According to rev-vdW-DF2, an ordered monolayer of the alcohol C10H5F17O (R-OH → RO* + ½ H2, R = 1H,1H,2H,2H-perfluorodecyl) on pristine Au(111) (2.75 molecules per nm², 1 per cell) (remark: without the herringbone reconstruction) has a n(gauche) for the tail bonds of 0 per cell, a number of adsorbate–surface bonds averaged over the molecules of 3 per molecule and an average O(molecule)–Au(surface) bond distance of 2.34 Å.

At the rev-vdW-DF2 level, an ordered monolayer of the phosphonic acid C12H24F3O3P (R-PO(OH)2 → RPO3H* + H*, R = 12,12,12-trifluorododecyl, H* on a surface anion) on pristine AlN(10-10) (3.24 molecules per nm², 1 per cell) (remark: protons moved, so the layer isn't quite the equation's product) shows a n(gauche) for the tail bonds of 0 per cell, a number of adsorbate–surface bonds averaged over the molecules of 2 per molecule and an average O(molecule)–Al(surface) bond distance of 1.75 Å.